First-principles data

At the HSE06 hybrid DFT level, the (Cd_Ga–Al_Ga) defect complex in α-gallium mononitride (charge 0, spin 1/2, about Cs symmetry, nucleus: Ga with 4 N at 1.94 to 1.95 Å, 1.95 Å from the atom with the most spin) (remark: the isotropic part lacks core polarization) shows a principal value of A(⁶⁹Ga) closest to zero of -83.0 MHz, a gallium-69 hyperfine parameter along the principal axis of second-strongest coupling of -87.8 MHz and a largest-magnitude principal value of the ⁶⁹Ga hyperfine tensor of -89.1 MHz.